Simulation summary

HfV2B6 (P6/mmm), (10-10) surface, 9.1 Å film; DFT-r2SCAN; surface energy per unit area 3.4 J/m^2
Y2Sc6O (Fm-3m), Hf substituting for Y, 1 in 8; DFT-r2SCAN; unit-cell edge length a 9.431 Å; average bond length at the dopant site (12 nearest neighbors) 3.247 Å; per-atom volume change ΔV/V_0 -1.471 %